| compound | symmetry | functional | remark | average electron effective mass [m_e] |
|---|---|---|---|---|
| SrCa3Ge2 | Pmc2_1, no. 26 | r2SCAN | - | 0.26 |
| Na2ReI6 | P-31m, no. 162 | BEEF-vdW | not the ground state; doubtful | 1.05 |